## rhombohedral YInCu2O4 (R-3m), 2 + 2 superlattice
HSE06 results
computed bandgap: 1.77 eV

## tetragonal BaPtZnAl2 (I4mm)
AM05+SOC results
remark: doubtful: it includes the strain energy of another functional's geometry
formation enthalpy: -0.50 eV/atom

## monoclinic TaMo5 (P2/m)
r2SCAN results
volume: 16.0 Å³ per atom

## Mg2Hf3Cu (P4/mmm)
MACE-MPA-0 (machine-learned potential) results
wavenumber of the lowest-lying optical phonon at the Brillouin zone centre (negative if imaginary): 57.69 1/cm